{"formula": "a Si vacancy near the interface of SiO2 on Si0.75Ge0.25(001) strained to Si", "case": "2.2 Å into the Si0.75Ge0.25 from interface 1, at a site bonded to 1 Ge + 3 Si", "xc": "HISS", "remark": "one site in one model; includes a wider rearrangement of the stack; the carrier is trapped on other atoms nearby; its rebonding leaves an atom further out short of a bond; not converged with the cell's size; the same calculation in HSE06 missed its lab check", "effective U for charge state -1 [eV]": 0.22}